Formula  Space group  Case  Functional  Result
trigonal In₂Ga₃AlN₆  P3m1  -  DFT-r2SCAN  unit-cell edge length a 3.283 Å; length of lattice vector c 16.16 Å
monoclinic HfTiSi₂  Cm  substitutional Ge on the Si site (GeSi) (site 5 of 6), 12.5% Ge-doped  DFT-PBEsol  unit-cell edge length a 13.36 Å; unit cell dimension b 7.401 Å; length of lattice vector c 5.112 Å; average nearest-neighbor distance at the 9-coordinate dopant site 2.647 Å; volume change per atom 0.842 %
RhCo  P63/mmc  -  DFT-PBEsol  unit-cell edge length a 2.615 Å; length of lattice vector c 8.265 Å; theoretical density 10.98 g/cc; average nearest-neighbor distance 2.559 Å; shortest interatomic distance 2.559 Å
orthorhombic HfTiO₄  P2₁2₁2  substitutional Nb on the Ti site (NbTi), sublattice concentration 1/4  DFT-r2SCAN  unit-cell edge length a 4.732 Å; unit cell dimension b 5.115 Å; length of lattice vector c 5.653 Å; average nearest-neighbor distance at the 6-coordinate dopant site 2.014 Å; volume change per atom 1.899 %
monoclinic SiGe  C2/c  -  DFT-r2SCAN  unit-cell edge length a 9.582 Å; unit cell dimension b 6.800 Å; length of lattice vector c 6.787 Å
orthorhombic ZnGeAsP  I2₁2₁2₁  -  DFT-PBEsol  unit-cell edge length a 5.517 Å; unit cell dimension b 5.561 Å; length of lattice vector c 10.97 Å; theoretical density 4.811 g/cc; average nearest-neighbor distance 2.374 Å; average distance from Zn to its 4 nearest neighbors 2.391 Å
orthorhombic NbTaSi₂  Amm2  -  DFT-PBE  unit-cell edge length a 7.993 Å; unit cell dimension b 3.260 Å; length of lattice vector c 4.935 Å; theoretical density 8.522 g/cc; average nearest-neighbor distance 2.663 Å; shortest interatomic distance 2.660 Å
rhombohedral Y₂Sc₂AlN₅  R3m  substitutional C on the N site (CN) (next to 3 Al and 3 Y), 20% C-doped  DFT-PBEsol  unit-cell edge length a 3.248 Å; length of lattice vector c 39.90 Å; average nearest-neighbor distance at the 6-coordinate dopant site 2.326 Å; volume change per atom 2.619 %